DFT results

* adsorbate-free TiN(100) versus a-Si$_3$N$_4$ with coverages of 4.3 NH$_2$ nm⁻² and 4.3 NH nm⁻², initial uptake of bis(ethylcyclopentadienyl)ruthenium after the inhibitor benzotriazole (100 Pa; a full layer wherever it stays), precursor at 10 Pa: transition-state theory on rev-vdW-DF2//r2SCAN+rVV10 (no better than guessing on published processes) (remark: this method missed its lab check on sticking probabilities; first steps on ideal surfaces, not a film's selectivity; one patch of a glass that a learned potential made; the slab has a lower form; this approach missed its lab check on selectivity; uptake on Si3N4 may be too low; uptake on TiN(100) may be too low) log10 of the uptake rate ratio, TiN(100) versus Si$_3$N$_4$, 150 °C 16.3, log10 of the uptake rate ratio, TiN(100) versus Si$_3$N$_4$, 250 °C 13.3, log10 of the uptake rate ratio, TiN(100) versus Si$_3$N$_4$, 350 °C 11.2